Simulation summary

formula & symmetry & system & functional & remark & result \\
\hline
W & Im-3m & under a constant hydrostatic tension of 2 GPa, in shear on (112) along [-1-11], other stresses relaxed, stress and strain counted from the hydrostatic state & RPBE & not checked against measurements & ideal shear strength τ$_{max}$ (first peak of true stress vs. strain) 16.4 GPa; γ$_{eng}$ at τ$_{peak}$ 17.5 % \\
Pd (palladium) & Fm$\bar{3}$m & shear plane (111), shear direction [11$\bar{2}$], remaining stresses zero & DFT (r2SCAN) & this method missed its lab check; a lower, probably false magnetic state was set aside & ideal shear strength τ$_{max}$ (first peak of true stress vs. strain) 1.82 GPa; ratio of ideal shear strength to shear modulus 0.064 \\
WSi$_{2}$ (tungsten disilicide) & I4/mmm & structure type C11b, shear plane (110), shear direction [1$\bar{1}$1], hydrostatic tension held at 2 GPa, other stresses relaxed, hydrostatic state taken as zero stress and strain & DFT (r2SCAN) & not checked against measurements & ideal shear strength τ$_{max}$ (first peak of true stress vs. strain) 29.9 GPa; γ$_{eng}$ at τ$_{peak}$ 24.5 % \\
Rh & Fm-3m & in shear on (111) along [11-2], other stresses relaxed & DFT (r2SCAN) & this method missed its lab check & ideal shear strength τ$_{max}$ (first peak of true stress vs. strain) 12.4 GPa; ratio of ideal shear strength to shear modulus 0.086 \\
SiO2 & P3121 & α-quartz structure, in shear on (01-11) along [-12-1-3], other stresses relaxed & RPBE & the same calculation in r2SCAN missed its lab check; another distortion may set in much earlier; the indices depend on the axes' setting, which may be turned 180° about c from the usual one; the crystal gives way abruptly & ideal shear strength τ$_{max}$ (first peak of true stress vs. strain) 12.0 GPa \\
Si (silicon) & Fd$\bar{3}$m & ordered substitutional alloy with Pb occupying 1/16 of the Si sites, charge-neutral Si$_{15}$Pb cell with F$\bar{4}$3m symmetry, sheared on the (111) plane in the [11$\bar{2}$] direction, remaining stresses relaxed to zero & DFT-PBEsol & not checked against measurements; earlier instabilities weren't tested & ideal shear strength τ$_{max}$ (first peak of true stress vs. strain) 5.42 GPa; γ$_{eng}$ at τ$_{peak}$ 26.9 %; relative change in ideal shear strength τ$_{max}$ vs. the pure host -19.1 % \\
Mo (molybdenum) & Im$\bar{3}$m & shear plane (112), shear direction [$\bar{1}$$\bar{1}$1], remaining stresses zero & DFT-PBEsol & the same calculation in r2SCAN missed its lab check & ideal shear strength τ$_{max}$ (first peak of true stress vs. strain) 16.3 GPa \\
AlN (aluminum nitride) & P6$_{3}$mc & ordered substitutional alloy with Si occupying 1/8 of the Al sites, wurtzite, charge-neutral Al$_{7}$SiN$_{8}$ supercell, space group P3m1, (10$\bar{1}$0)[$\bar{1}$2$\bar{1}$0] shear, other stress components relaxed & DFT-PBEsol & not checked against measurements; earlier instabilities weren't tested & ideal shear strength τ$_{max}$ (first peak of true stress vs. strain) 15.5 GPa; γ$_{eng}$ at τ$_{peak}$ 24.5 %; relative change in ideal shear strength τ$_{max}$ vs. the pure host -7.5 % \\
TaN (tantalum nitride) & Fm$\bar{3}$m & shear plane (001), shear direction [110], remaining stresses zero & RPBE & the same calculation in r2SCAN missed its lab check; in r2SCAN the structure is unstable, or nearly so, even before it's strained; another distortion may set in much earlier; earlier instabilities weren't tested & ideal shear strength τ$_{max}$ (first peak of true stress vs. strain) 23.1 GPa \\
GaN (gallium nitride) & P6$_{3}$mc & ordered substitutional alloy with Cd occupying 1/8 of the Ga sites, wurtzite, charge-neutral Ga$_{7}$CdN$_{8}$ supercell, space group P3m1, (10$\bar{1}$0)[$\bar{1}$2$\bar{1}$0] shear, other stress components relaxed & RPBE & not checked against measurements; earlier instabilities weren't tested & ideal shear strength τ$_{max}$ (first peak of true stress vs. strain) 14.3 GPa; γ$_{eng}$ at τ$_{peak}$ 25.8 %; relative change in ideal shear strength τ$_{max}$ vs. the pure host -22.9 % \\
GaAs (gallium arsenide) & F$\bar{4}$3m & shear plane (111), shear direction [11$\bar{2}$], remaining stresses zero & DFT-PBEsol & the same calculation in r2SCAN missed its lab check & ideal shear strength τ$_{max}$ (first peak of true stress vs. strain) 5.03 GPa \\
Ta (tantalum) & Im$\bar{3}$m & shear plane (001), shear direction [100], remaining stresses zero & DFT-PBEsol & the same calculation in r2SCAN missed its lab check; the crystal gives way abruptly & ideal shear strength τ$_{max}$ (first peak of true stress vs. strain) 14.9 GPa \\
ZrB2 & P6/mmm & AlB2-type structure, in shear on (11-22) along [-1-123], other stresses relaxed & RPBE & the same calculation in r2SCAN missed its lab check & ideal shear strength τ$_{max}$ (first peak of true stress vs. strain) 38.6 GPa \\